First-principles data

Crystal; System; Functional; Remark; Result
α-cristobalite-type SiO2(101) with a surface fluorine concentration of 4.9 × 10¹⁸ atoms m⁻²; "C atom (in CF2; bonded to 2 F, and to F and Si of the surface) of reacted CF2 (turned into CF3 (with F from the slab, on Si)), areal coverage of 0.61 per square nanometer"; r2SCAN ΔSCF on r2SCAN+rVV10 geometries; "not checked against measurements; other products may be lower"; "C 1s binding energy shift relative to C bonded to 2 F in gas-phase CF2 -0.61 eV; C 1s binding-energy shift excluding final-state relaxation, relative to C coordinated to 2 F in gaseous CF2 1.44 eV; screening contribution to the C 1s binding energy shift with respect to C bound to 2 F atoms in gaseous CF2 -2.05 eV"
monoclinic HfO2(-111) fluorinated to 18.3 F atoms/nm²; "C atom (bonded to 2 H, C and Zn; C-C 1.53 Å, C-Zn 1.96 Å) of intact adsorbed ZnEt2, areal coverage of 0.76 per square nanometer"; PBEsol ΔSCF on r2SCAN+rVV10 geometries; "not checked against measurements; the surface is metastable, as it has a lower form; a bond of the surface opens"; C 1s core-level shift vs. C bonded to 2 H, C and Zn in gas-phase ZnEt2 0.10 eV